Calculated properties

* Cs$_2$HgGeCl$_6$ (Fm$\bar{3}$m, #225): HSE06 calculated E$_g$ 1.4 eV
* In$_3$Ga (Pm$\bar{3}$m, #221), on the lattice of In3Sn: WC calculated E$_g$ 0.0 eV
* AlBN$_2$ (R3m, #160), +1.6% uniaxial strain along [0001], other dimensions held: HSE06 calculated E$_g$ 4.4 eV
* KMgRhH$_6$ (F$\bar{4}$3m, #216): TPSSh calculated E$_g$ 4.1 eV
* Al4N2PAs (I-4): LDA calculated E$_g$ 1.2 eV
* Mg$_3$ZnO$_4$ (C2/m, #12): HSE06 calculated E$_g$ 5.1 eV
* Mg2TaO3 (C2/m): r²SCAN calculated E$_g$ 0.0 eV
* CaCO$_3$ (C2/m, #12): HISS+SOC calculated E$_g$ 7.3 eV
* RbBeBr2Cl (Cmc21): GW (G0W0@HSE06) calculated E$_g$ 7.4 eV
* La$_2$LuAlS$_6$ (R3, #146): r²SCAN+SOC calculated E$_g$ 2.4 eV
* InCu$_4$Sn (F$\bar{4}$3m, #216): LDA calculated E$_g$ 0.0 eV
* In3GaTeSe3 (Pm): LDA (remark: doubtful: it relaxed to a cell whose proportions differ from the given one's by over 8%) calculated E$_g$ 0.2 eV